With MS-PBEl, we obtain for orthorhombic CaAg2SiSe4 (100) [I222, no. 23] (10.6 Å thick film) (remark: doubtful: the cells may differ in a second way, such as a distortion that only some of them made, so their differences needn't come from the stated change) a calculated band gap of 0.82 eV. Calculations on an I dopant on a S site (I_S) (site 4 of 4) in hexagonal V2TaMoS8 [P-6m2, no. 187] (1 of 24 replaced) with PET-OMat-S (machine-learned potential) (remark: doubtful: it includes the strain energy of another functional's geometry) yield a substitution energy of 0.72 eV. With HSE06 hybrid DFT, we obtain for a (110) film of Pt3Ag7 (about 9 Å thick ({111} on the underlying cubic axes), with Au for the outermost Ag) a density of states within about 0.2 eV of the Fermi level of 0.315 states/eV per atom. Calculations on Ge substituting for Sn (site 1 of 3) in La2Pd3ZnSn4 [C222] (1 in 12) with HSE06 hybrid DFT yield a density of states within about 0.4 eV of the Fermi level of 0.351 states/eV per atom. Calculations on Pd3Au13 [Amm2] with HISS yield a density of states within about 0.4 eV of the Fermi level of 0.205 states/eV per atom. Calculations on vacancy-ordered double perovskite rubidium hexabromopalladate (110) (7.3 Å thick film) with DFT (PBEsol) yield a surface energy of 0.11 J/m². Calculations on tetragonal Nb2VAu [P4/mmm, no. 123] with r2SCAN meta-GGA yield a lattice constant a of 3.241 Å, a lattice constant c of 6.368 Å, a density of 10.77 g/cm³, a mean distance to the nearest neighbour of 2.748 Å and a shortest distance between two atoms of 2.702 Å. With SevenNet-0 (machine-learned potential), we obtain for orthorhombic Co6HfTi2Si6 [Fmmm, no. 69] a highest zone-centre vibration of the computed cell of 523.7 cm⁻¹.